Computed values

Ag_{Al} in α-Al₂O₃ (global-minimum configuration found for each charge state) was studied in DD-r²SCAN (remark: not checked against measurements), where its relaxation volume of the defect with charge -1, electron chemical potential at the VBM equals 11.5 Å^3 and its relaxation volume at charge -1, Fermi level at the bottom of the conduction band equals 3.5 Å^3.

Within HISS, a regular Hf-O bond near the interface of amorphous HfO2 on monolayer WS2 (2.2 Å into the amorphous HfO2 from interface 1, total charge 0, reaction: Hf-O + H2 → Hf-H + H-O) (remark: one path at one site in one model; not checked against measurements) is found to have a forward activation energy of 0.73 eV, a reverse barrier of 0.32 eV and a total-energy change from initial to final state of 0.41 eV.

SiMe3Cl adsorbed on Ir(111), with a quarter layer of O in fcc hollows (2×2) (coverage 0.98 per nm², reacted: split into SiC3H9 (on O) and Cl (on Ir), 1 Si-Cl bond opened) was studied in r²SCAN+rVV10 (remark: not checked against measurements; other products may be lower), where its reactive adsorption energy from the gas (negative if exothermic) equals -1.62 eV.

Within ωB97X-D3(BJ), the gas-phase ligand exchange Rh(cod)Cp + AlH3 → RhH(cod) + AlH2Cp (cod: 1,5-cyclooctadiene) is found to have a length of the new rhodium–hydrogen bond in the first reaction product of 1.59 Å, a MBO of the newly formed Rh–H bond in product 1 of 0.89, a partial atomic charge (Hirshfeld) on Rh in product 1 of 0.26 e, a length of the newly formed Al–C bond in the second product of 2.23 Å, an Al-C Mayer BO (bond formed, product 2) of 1.88 and a charge on the aluminum centre in the second product by Hirshfeld partitioning of 0.40 e.

B on Si's site at the stacking fault on (110) in MoSi2 (I4/mmm) (with a shift of 1/4[1-11]) was studied in PBEsol on r²SCAN geometries (remark: not checked against measurements), where its ΔE_seg (site adjacent to the fault plane, nearest position, negative = segregation favored) equals -0.217 eV.

the gas-phase dissociation RuI → Ru + I was studied in r²SCAN-D4//ωB97X-D3(BJ) (remark: not checked against measurements; includes a large, rough spin-orbit shift; an atom's spin-orbit lowering may be too small), where its bond strength (BDE, 0 K) equals 2.66 eV.

Within r²SCAN+rVV10, the reaction N-H* + Ru(PhEt)(Et-chd) → N-Ru(Et-chd)(PhEt·H)* (Ru(PhEt)(Et-chd) = (1-ethyl-1,4-cyclohexadiene)(ethylbenzene)ruthenium) on AlN(0001) with 0.75 ML NH₂ + 0.25 ML NH₃ on the surface Al atoms (surface cell area 1.00 nm²) (remark: not checked against measurements; includes a surface proton's move; the polar slab has an unscreened field) is found to have a reaction energy before product desorption, relative to the separated reactants of 0.90 eV.

the aqueous cleavage of the Si-O bond of Si(OH)2-O in the ring Si(OH)2O(SiH2O) (a cluster model of strained SiO2) by acid hydrolysis with H3O⁺ (3 additional explicit water molecules, 1 M etchant, associative mechanism) was studied in ωB97M-V/SMD//B3LYP-D4 (remark: this method missed its lab check; the change with temperature is unreliable; probably too high, as the hydronium must stay beside the bond), where its ΔG‡(80 °C, largest rise from reactants or any earlier minimum) equals 61.7 kJ/mol, its log₁₀(k_TST/s⁻¹) per bond (80 °C, [etchant] = 1 M) equals 3.7, its ΔG‡(160 °C, largest rise from reactants or any earlier minimum) equals 78.8 kJ/mol and its log₁₀(k_TST/s⁻¹) per bond (160 °C, [etchant] = 1 M) equals 3.5.

Within r²SCAN + SOC, Sn₅Li₁₃ (P3̄m1) (DFT-r2SCAN optimised crystal structure) is found to have an areal ballistic conductance for transport normal to the (0001) plane of 0.207 ×10¹⁵ S/m², an areal ballistic conductance for transport normal to the (101̄0) plane of 0.329 ×10¹⁵ S/m², an areal ballistic conductance for transport normal to the (112̄0) plane of 0.326 ×10¹⁵ S/m² and an areal ballistic conductance for transport normal to the (101̄1) plane of 0.321 ×10¹⁵ S/m².

polar orthorhombic (Pca21) HfO2 with Ca on 3.12% of the cation sites and compensating vacancies on 1.56% of the O sites ((001) film at -3% biaxial strain, one quasi-random Hf31CaO63 cell) was studied in r²SCAN+rVV10, where its cell volume normalised by the number of cation sites equals 31.96 Å^3, its average anion off-centering along the polar direction, relative to the fluorite sites equals 0.296 Å and its σ_∥ (mean in-plane stress, tensile positive) equals -15.6 GPa.

Within RPBE ΔSCF on r²SCAN+rVV10 geometries, a C atom (in C4H9S; bonded to 3 H and C) of reacted BuSH (split into C4H9S (on W) and H (on W)) on bare W(110) (coverage 0.88 per nm²) (remark: not checked against measurements; other products may be lower) is found to have a core-level C 1s binding-energy shift (relative to C bonded to 3 H and C in gaseous BuSH, after adding the adsorbate-free surface's work function) of -1.09 eV.

Within ωB97M-V//ωB97X-D3(BJ), gaseous Sn(allyl) (name: (allyl)tin) is found to have a Sn 5p character of the added electron's orbital after structural rearrangement of the anion of 98 % and an RMS radius of the excess-electron orbital in the rearranged anion of 2.2 Å.